First-principles data

the gas-phase electron-impact dissociative ionization e + Si(CF₃)Cl → SiCl⁺ + CF₃ + 2e was studied in B2GP-PLYP-D3(BJ)//ωB97X-D3(BJ) (remark: not checked against measurements), where its reaction threshold energy from thermochemistry at 0 K equals 10.11 eV. the gas-phase dissociative electron attachment e⁻ + AsH2(tBu) → AsH2 + tBu⁻ was studied in r2SCAN-D4//ωB97X-D3(BJ) (remark: not checked against measurements), where its reaction threshold energy from thermochemistry at 0 K equals 2.35 eV. the gas-phase ion-pair formation e⁻ + TiCpCl → TiCp⁺ + Cl⁻ + e⁻ was studied in B2GP-PLYP-D3(BJ)//ωB97X-D3(BJ) (remark: not checked against measurements), where its reaction threshold energy from thermochemistry at 0 K equals 7.51 eV. the gas-phase ion-pair formation e⁻ + BH2(iPr) → BH(iPr)⁺ (rearranged) + H⁻ + e⁻ was studied in ωB97M-V//ωB97X-D3(BJ) (remark: not checked against measurements), where its reaction threshold energy from thermochemistry at 0 K equals 10.19 eV. Within ωB97M-V//ωB97X-D3(BJ), the gas-phase dissociative ionization e⁻ + C2F5CH=CH2 → CF3CF2CHCH⁺ (rearranged) + H + 2 e⁻ (parent molecule: 3,3,4,4,4-pentafluoro-1-butene) is found to have a reaction threshold energy from thermochemistry at 0 K of 13.11 eV. Within ωB97M-V//ωB97X-D3(BJ), the gas-phase dissociative electron attachment e⁻ + SiCpMe2 → SiMe2⁻ + Cp (remark: not checked against measurements) is found to have a reaction threshold energy from thermochemistry at 0 K of 1.53 eV. Within B2GP-PLYP-D3(BJ)//ωB97X-D3(BJ), the gas-phase dissociative ionization e⁻ + AlCl3(py) → AlCl2(py) + Cl⁺ + 2 e⁻ (py: pyridine) (remark: not checked against measurements) is found to have a reaction threshold energy from thermochemistry at 0 K of 18.22 eV. Within PBE0-D3(BJ)//ωB97X-D3(BJ), dissociative ionization of gaseous CF₃OCF=CF₂ to CF₃OCFCF⁺ + F + 2e⁻ by electron impact (parent molecule: perfluoro(methyl vinyl ether)) (remark: a ground state's spin is unsure) is found to have a reaction threshold energy from thermochemistry at 0 K of 14.73 eV. the gas-phase dissociative electron attachment e⁻ + ScCl3(NCMe) → ScCl2(NCMe)⁻ (rearranged) + Cl (NCMe: acetonitrile) was studied in r2SCAN-D4//ωB97X-D3(BJ) (remark: not checked against measurements), where its reaction threshold energy from thermochemistry at 0 K equals 1.78 eV. Within r2SCAN-D4//ωB97X-D3(BJ), the gas-phase dissociative ionization e⁻ + SbMe2(SMe) → SbMe(SMe)⁺ + CH3 + 2 e⁻ (remark: not checked against measurements) is found to have a reaction threshold energy from thermochemistry at 0 K of 9.19 eV. Within CCSD(T)//ωB97X-D3(BJ), the ionizing collision of an electron with a free RhFCl molecule producing RhCl + F⁺ + 2e (remark: not checked against measurements) is found to have a reaction threshold energy from thermochemistry at 0 K of 21.38 eV. the gas-phase dissociative ionization e⁻ + BCpCl2 → BCl2⁺ + Cp + 2 e⁻ was studied in r2SCAN-D4//ωB97X-D3(BJ) (remark: not checked against measurements), where its reaction threshold energy from thermochemistry at 0 K equals 10.79 eV. the gas-phase ion-pair formation e⁻ + TeCl(OMe) → Te(OMe)⁺ + Cl⁻ + e⁻ was studied in PBE0-D3(BJ)//ωB97X-D3(BJ) (remark: not checked against measurements), where its reaction threshold energy from thermochemistry at 0 K equals 7.54 eV. the gas-phase electron-impact dissociative ionization e + AgCl(PH₃) → AgCl⁺ + PH₃ + 2e was studied in CCSD(T)//ωB97X-D3(BJ) (remark: not checked against measurements), where its reaction threshold energy from thermochemistry at 0 K equals 11.28 eV. Within ωB97M-V//ωB97X-D3(BJ), the gas-phase ion-pair formation e⁻ + Co(CO)(NO)(NCMe) → Co(NO)(NCMe)⁻ + CO⁺ + e⁻ (NCMe: acetonitrile) (remark: not checked against measurements; spin-contaminated) is found to have a reaction threshold energy from thermochemistry at 0 K of 14.41 eV. the gas-phase dissociative ionization e⁻ + Co(OH) → Co⁺ + OH + 2 e⁻ was studied in CCSD(T)//ωB97X-D3(BJ) (remark: not checked against measurements), where its reaction threshold energy from thermochemistry at 0 K equals 11.17 eV. the gas-phase ion-pair formation e⁻ + AlH2Et → AlHEt⁺ + H⁻ + e⁻ was studied in r2SCAN-D4//ωB97X-D3(BJ) (remark: not checked against measurements), where its reaction threshold energy from thermochemistry at 0 K equals 9.40 eV. Within B2GP-PLYP-D3(BJ)//ωB97X-D3(BJ), the gas-phase electron–TiClBr₃ collision process yielding the TiBr₃⁺ fragment ion, a neutral Cl atom and 2 free electrons (remark: not checked against measurements) is found to have a reaction threshold energy from thermochemistry at 0 K of 12.43 eV. the gas-phase dissociative electron attachment e⁻ + SiFClI → SiFCl⁻ + I was studied in r2SCAN-D4//ωB97X-D3(BJ) (remark: not checked against measurements), where its reaction threshold energy from thermochemistry at 0 K equals 0.68 eV. Within CCSD(T)//ωB97X-D3(BJ), the gas-phase dissociative ionization e⁻ + RhHCl → RhCl + H⁺ + 2 e⁻ (remark: not checked against measurements) is found to have a reaction threshold energy from thermochemistry at 0 K of 16.20 eV. gas-phase dissociative attachment (e + Si(NH₂) → NH₂ + Si⁻) was studied in ωB97M-V//ωB97X-D3(BJ) (remark: not checked against measurements), where its reaction threshold energy from thermochemistry at 0 K equals 3.15 eV. loss of a neutral Co atom on electron ionization of gaseous Co(CO) to leave CO⁺ and 2 free electrons was studied in B2GP-PLYP-D3(BJ)//ωB97X-D3(BJ) (remark: not checked against measurements), where its reaction threshold energy from thermochemistry at 0 K equals 15.03 eV. the gas-phase ion-pair formation e⁻ + TiCl4(NCMe) → TiCl3(NCMe)⁺ + Cl⁻ + e⁻ (NCMe: acetonitrile) was studied in r2SCAN-D4//ωB97X-D3(BJ) (remark: not checked against measurements), where its reaction threshold energy from thermochemistry at 0 K equals 6.63 eV. the gas-phase dissociative electron attachment e⁻ + Ru(C2Me2)(CO)3 → Ru(C2Me2)(CO)2⁻ + CO (C2Me2: 2-butyne) was studied in ωB97M-V//ωB97X-D3(BJ) (remark: not checked against measurements), where its reaction threshold energy from thermochemistry at 0 K equals 0.05 eV. the gas-phase dissociative ionization e⁻ + PH(iPr) → P(iPr)⁺ (rearranged) + H + 2 e⁻ was studied in B2GP-PLYP-D3(BJ)//ωB97X-D3(BJ) (remark: not checked against measurements), where its reaction threshold energy from thermochemistry at 0 K equals 11.12 eV. Within B2GP-PLYP-D3(BJ)//ωB97X-D3(BJ), the gas-phase dissociative electron attachment e⁻ + AlCl2(NHMe) → AlCl2⁻ + NHMe (remark: not checked against measurements) is found to have a reaction threshold energy from thermochemistry at 0 K of 2.01 eV. Within r2SCAN-D4//ωB97X-D3(BJ), the gas-phase dissociative electron attachment e⁻ + Ru(CO)2(NH3) → Ru(CO)(NH3)⁻ + CO (remark: not checked against measurements) is found to have a reaction threshold energy from thermochemistry at 0 K of 1.41 eV. Within ωB97M-V//ωB97X-D3(BJ), the loss of H⁻ from InH(OH₂) on gas-phase electron attachment to leave neutral In(OH₂) (remark: not checked against measurements) is found to have a reaction threshold energy from thermochemistry at 0 K of 1.87 eV. the gas-phase dissociative electron attachment e⁻ + MoOCl(OEt) → MoCl(OEt) + O⁻ was studied in PBE0-D3(BJ)//ωB97X-D3(BJ) (remark: not checked against measurements), where its reaction threshold energy from thermochemistry at 0 K equals 5.15 eV. Within PBE0-D3(BJ)//ωB97X-D3(BJ), the process SiH₂(NSi₂H₆)(g) + e⁻ → SiH₂(g) + NSi₂H₆⁺(g, rearranged) + 2e⁻ (remark: not checked against measurements) is found to have a reaction threshold energy from thermochemistry at 0 K of 9.67 eV. Within B2GP-PLYP-D3(BJ)//ωB97X-D3(BJ), the gas-phase dissociative electron attachment e⁻ + i-C3F7I → CF3CFI + CF3⁻ (parent molecule: heptafluoro-2-iodopropane) (remark: not checked against measurements) is found to have a reaction threshold energy from thermochemistry at 0 K of 1.97 eV. the gas-phase dissociative electron attachment e⁻ + Si(OH)(OEt)2 → Si(OEt)2 + OH⁻ was studied in B2GP-PLYP-D3(BJ)//ωB97X-D3(BJ) (remark: not checked against measurements), where its reaction threshold energy from thermochemistry at 0 K equals 1.64 eV.